DFT results

Task: estimate the PBE0-D3(BJ) result for the gas-phase reaction MoBr4 + NH3 → MoBr3(NH2) + HBr.
Answer: transition-state imaginary wavenumber (magnitude) 500 cm⁻¹, N-H distance of the breaking bond at the TS 1.661 Å, Mo-Br distance of the breaking bond at the TS 2.899 Å, forming Br-H bond length in the transition state 1.513 Å and forming Mo-N bond length in the transition state 1.979 Å

Q: What does r2SCAN ΔSCF on r2SCAN+rVV10 geometries give for an O atom (bonded to C, and to Si of the surface) of intact adsorbed acetic acid on bare Si(100) in the p(2×2) buckled-dimer reconstruction (adsorbed at an areal density of 0.85/nm²) (remark: not checked against measurements)?
A: The O 1s binding energy minus that of O bonded to C in gaseous AcOH is -2.06 eV, the initial-state term of ΔE$_{B}$(O 1s) relative to O attached to C in AcOH gas is 0.90 eV and the O 1s BE shift due to final-state effects, referenced to O bound to C in AcOH vapor is -2.96 eV.

Q: What does r2SCAN+SOC + Boltzmann transport with a constant mean free path give for SrPt$_{2}$Cd$_{4}$ [P4$_{2}$/mnm, #136] (r2SCAN-relaxed structure) (remark: not checked against measurements)?
A: The orbital MR (B ⊥ I, Bλ = 100 T nm, three-axis average) is 5.1 %, the orbital MR (B ⊥ I, Bλ = 1000 T nm, three-axis average) is 95 %, the longitudinal orbital magnetoresistance Δρ/ρ at Bℓ = 100 T nm, averaged over three axes is 1.2 % and the longitudinal orbital magnetoresistance Δρ/ρ at Bℓ = 1000 T nm, averaged over three axes is 18 %.

Q: What does DFT (PBEsol) give for a periodic (001) heterostructure of alternating SrTiO$_{3}$ and SrZrO$_{3}$ perovskite layers (1 and 1 cation planes in turn, stress-free, space group Pc, pseudocubic axes a ≤ b) (remark: the same calculation in PBEsol on the r2SCAN+rVV10 structure missed its lab check)?
A: The electronic dielectric constant along a is 5.09, the ε$_{∞}$ along b is 5.09 and the clamped-ion dielectric constant in the c direction is 5.26.

Task: estimate the rev-vdW-DF2//r2SCAN+rVV10 result for the etch reaction CoCl2(s) + Hhfac(g) → CoCl(hfac)(g) + HCl(g) of bulk CoCl2 [R-3m] (remark: only r2SCAN+rVV10 has a lab check's verdict).
Answer: ΔE$_{overall}$ per atom removed 1.59 eV

Task: estimate the r2SCAN with semicore states result for an O atom (bonded to 1 In, 1 Ga and 1 Zn at 1.79 to 2.07 Å) in a-InGaZnO (In:Ga:Zn = 5:1:6) (quenched structure 3, no defects) (remark: such values missed their lab check; a learned potential made the glass).
Answer: ¹⁷O quadrupolar coupling constant C_Q 5.77 MHz

Task: estimate the ωB97M-V//ωB97X-D3(BJ) result for the gas-phase electron-impact dissociative ionization e + RuBr$_{2}$(CO) → RuBr$_{2}$⁺ + CO + 2e (remark: not checked against measurements; a ground state's spin is unsure).
Answer: minimum energy thermochemically required for the reaction at 0 K 10.63 eV

Q: What does r2SCAN ΔSCF on r2SCAN+rVV10 geometries give for a C atom (bonded to 3 H and C) of intact adsorbed EtSH on bare Ge(100) in the p(2×2) buckled-dimer reconstruction (adsorbed at an areal density of 0.78/nm²) (remark: not checked against measurements)?
A: The C 1s XPS chemical shift from C bound to 3 H and one C in gas-phase CH3CH2SH is -0.65 eV, the initial-state part of the C 1s shift (relative to C bonded to 3 H and C in gaseous EtSH) is 1.01 eV and the final-state (screening) part of the C 1s shift (relative to C bonded to 3 H and C in gaseous EtSH) is -1.66 eV.

Q: What does rev-vdW-DF2 give for an ordered monolayer of the thiol C7H8S (R-SH → RS* + ½ H2, R = benzyl) on bare Au(111) surface (2-molecule cell, 4.58 molecules/nm²) (remark: not checked against measurements; without the herringbone reconstruction)?
A: The work function of the bare surface is 5.48 eV.

Task: estimate the r2SCAN-D4/SMD//B3LYP-D4 result for the aqueous cleavage of the Si-C bond of Si(OH)3-CH2SiH3 (a cluster model of SiC or SiCO) by HF with H3O⁺ (3 further explicit waters, etchant at 1 mol/L, its parts already together, dissociative path) (remark: this method missed its lab check; no saddle was found, so a constrained structure stands in for it).
Answer: Gibbs energy of the second transition state relative to the separated reactants (Si-C breaks, 25 °C) 130.9 kJ/mol

Q: What does scalar-relativistic r2SCAN give for an isolated neutral C–Ir atom pair (lowest electronic state found, classical scattering, repulsive part of the potential, vs. center-of-mass energy) (remark: not checked against measurements)?
A: The momentum-transfer cross section at 100 eV is 2.53 Å², the momentum-transfer cross section at 300 eV is 1.60 Å², the momentum-transfer cross section at 1000 eV is 0.812 Å² and the momentum-transfer cross section at 3000 eV is 0.381 Å².

Task: estimate the r2SCAN+rVV10 on rescaled rev-vdW-DF2 geometries result for one Mo atom filling a single Si vacancy in the uppermost plane of the Co/Si-terminated CoSi$_{2}$ (110) facet (molybdenum relaxes away from the ideal site) (remark: the same calculation in rev-vdW-DF2 missed its lab check on pure metals).
Answer: substitution energy of Mo for Si relative to bulk Mo and bulk Si 1.40 eV and energy of segregation from the corresponding site 3.8 Å deep to this site (negative if favorable) 0.53 eV